Computed values

At the HSE06 hybrid DFT level, Al incorporated on the Si sublattice paired with a H interstitial (Al(Si)–H(i)) in alpha-quartz SiO2 in P3221 (charge +1, spin 1/2, about C1 symmetry, nucleus: H with 1 O at 0.98 Å, part of the defect, 3.33 Å from the atom with the most spin) (remark: HSE06, which gave the structure, may spread the hole too far) shows a principal ¹H hyperfine value (smallest in size) of -0.76 MHz, a principal ¹H hyperfine value (middle in size) of -2.02 MHz and a principal ¹H hyperfine value (largest in size) of 2.97 MHz.

At the r2SCAN meta-GGA level, S incorporated on the N sublattice paired with a N-site vacancy (S(N)–V(N)) in wurtzite GaN (charge 0) (remark: such values missed their lab check) shows an initial-state N 1s binding-energy shift from the perfect crystal (mean over 2 atoms 4.7 Å from the defect's centre) of 0.23 eV.